With PBEsol, we obtain for tetragonal Ta<sub>2</sub>Si [#140] a lattice constant a of 6.1338 Å and a lattice constant c of 5.0426 Å. When it is measured, a = 6.157, c = 5.04 Å (CuAl2 type).

With optB88-vdW//rev-vdW-DF2, we obtain for F-covered RuAl(100) surface with Al termination (atomic F adlayer) (1.07 nm² cell) (remark: not checked against measurements) a mean formation energy per adsorbate (0.9 per nm², against F2(g)) of -4.85 eV, a mean formation energy per adsorbate (5.6 per nm², against F2(g)) of -4.59 eV, a mean formation energy per adsorbate (9.3 per nm², against F2(g)) of -4.47 eV and a mean formation energy per adsorbate (16.7 per nm², against F2(g)) of -4.20 eV.